{"compound": "MgBeTe₂", "space_group": "P4̄m2", "method": "r2SCAN+rVV10", "average Bader volume of Mg [Å^3]": 7.3, "average Bader volume of Be [Å^3]": 3.3, "average Bader volume of Te [Å^3]": 49.9}
{"compound": "C12H8CuN8NiO4", "space_group": "C2/c", "method": "HSE06", "calculated bandgap [eV]": 3.15}
{"compound": "La₂Zn₄Ga₃Al", "space_group": "P4̄m2", "method": "r²SCAN", "magnitude of the Al quadrupole coupling constant [MHz]": 9.58, "maximum aluminum nuclear quadrupole resonance (NQR) frequency [MHz]": 2.87}
{"compound": "NbCuGa", "space_group": "P2₁/m", "method": "r²SCAN", "ω_p [eV]": 3.89, "rms band velocity at the Fermi level [×10⁵ m/s]": 4.63, "ρλ [×10⁻¹⁶ Ω m²]": 16.2, "minimum plasma frequency [eV]": 3.38, "maximum plasma frequency [eV]": 4.22, "best-axis ρλ [×10⁻¹⁶ Ω m²]": 13.8}